dried amorphous SiO2, with strained, exposed Si and 1.4 free OH per nm², C atom (bonded to H, 2 C and Co; one of 5 alike) of intact adsorbed CoCp(CO)2, coverage 0.69 per nm² by HSE06 ΔSCF on r2SCAN+rVV10 geometries (remark: not checked against measurements; one small patch, and a learned potential made the glass; the surface is metastable, as it has a lower form; at best metastable, as a reacted form is lower) -> core-level C 1s binding-energy shift (relative to C bonded to H, 2 C and Co in gaseous CoCp(CO)2) 0.86 eV
Ti$_2$CN in I4$_1$/amd, titanium-vacancy-assisted migration of titanium-site gold, an ordered alloy by PBEsol on r2SCAN geometries (remark: not checked against measurements; the host rearranges differently round the pair and the lone vacancy) -> impurity–vacancy binding energy (positive if attractive) 1.00 eV
4H-SiC in P63mc, S on C's site next to interstitial O, 4H polytype, charge +1, spin 1/2, on the quasi-cubic site of C, about C1 symmetry, nucleus: S with 4 Si at 2.17 to 2.30 Å, part of the defect, 5.59 Å from the atom with the most spin by HSE06 hybrid DFT (remark: this charge is never the stable one; the isotropic part lacks core polarization) -> ³³S hfcc a$_{iso}$ 0.56 MHz, b(³³S) [A∥ = a + 2b] 0.14 MHz
N adatom on Pt(100) by DFT (PBEsol) (remark: the same calculation in r2SCAN+rVV10 missed its lab check on barriers) -> hopping barrier along the easiest diffusion direction 0.308 eV